DD-PBE0 on HSE06 geometries run on monoclinic HfO2 [P21/c], Nb on Hf's site next to Sr on Hf's site, charge -2, spin 1/2, about C1 symmetry, nucleus: O with 3 Hf at 2.06 to 2.31 Å and 1 Nb at 2.32 Å, 2.32 Å from the atom with the most spin (remark: the sign means little, as η is near 1) finished: quadrupole coupling eQVzz/h of ¹⁷O = 1.13 MHz
r²SCAN on HSE06 geometries run on alpha-alumina [R-3c], C_O–F_O center, charge 0, spin 1/2, about C1 symmetry, nucleus: O with 4 Al at 1.82 to 1.98 Å, 2.78 Å from the atom with the most spin finished: quadrupole coupling eQVzz/h of ¹⁷O = 2.11 MHz, net spin on the atom (in its Voronoi cell) = 0.037 electrons